Calculated properties

[r2SCAN] niobium palladium germanide (NbPdGe) in P6_3mc, on the lattice of HfPdGe: density of electronic states g(E) within roughly 0.2 eV on either side of the Fermi level = 0.962 states/eV per atom, isotropically averaged Drude plasma energy = 2.361 eV, Drude ħω_p (ab-plane component) = 1.748 eV, free-carrier plasma energy in the c direction = 3.257 eV, direction-averaged ρλ = 18.30 10⁻¹⁶ Ω m², basal-plane resistivity scaling figure of merit (ρ0λ) = 24.87 10⁻¹⁶ Ω m²
[r2SCAN] yttrium aluminum nitride (Y3AlN4) in R-3m: calculated Eg^dir = 1.617 eV
[HSE06] Ta-Ru compound Ta5Ru in Cmmm, +4.5% uniaxial strain along [100], other dimensions held: calculated bandgap energy = 0.00 eV
[PBEsol] nickel palladium zinc arsenide (NiPdZn2As2) in P-4m2, -0.75% uniaxial strain along [100]: V/N = 15.8 Å^3/atom